1. CrN (F-43m, No. 216): r²SCAN mean Bader basin volume (Cr) 9.2 Å³, mean Bader basin volume (N) 11.9 Å³
2. Ta3W2Mo (Cmmm, No. 65): r²SCAN mean Bader basin volume (Ta) 14.9 Å³, mean Bader basin volume (W) 19.1 Å³, mean Bader basin volume (Mo) 17.4 Å³
3. ilmenite NaBiO3: r²SCAN electron effective mass 0.41 m_e
4. CaNiSi2 (R-3m): r²SCAN formation energy -0.6 eV/atom